Calculated properties

[ωB97X-D3(BJ)] bimolecular gas-phase exchange AlH2(CH3) + SiH4 → AlH3 + SiH3CH3: length of the new aluminum–hydrogen bond in the first reaction product = 1.59 angstrom, BO_Mayer(Al–H) of the new bond in product 1 = 0.95, Hirshfeld charge of Al in the first product = 0.49 e, d(Si–C) of the new bond in the second product = 1.87 angstrom, Si–C Mayer bond order in the second product (new bond) = 1.10, Hirshfeld charge on Si in the second product = 0.31 e